First-principles data

| Formula | System | Theory | Remark | Vertical level above valence band of InP (charge 0 to -1) [eV] | Relaxation energy after the vertical transition (charge 0 to -1) [eV] | Vertical level above valence band of InP (charge -1 to 0) [eV] | Relaxation energy after the vertical transition (charge -1 to 0) [eV] | Mass-weighted displacement ΔQ between the charge states (0/-1) [amu^½ Å] |
|---|---|---|---|---|---|---|---|---|
| V_In close to the interface of Al2O3 and In-terminated InP(001) | 9.4 Å into the InP from interface 2, the lower cation-terminated (001) face of InP against Al2O3, at a site bonded to 4 P | HSE06 hybrid DFT | one site in one model; a metastable level; the defect moves or rebonds away from this site; this method missed its lab check; includes rebonding | 1.58 | 0.28 | 1.03 | 0.28 | 5.0 |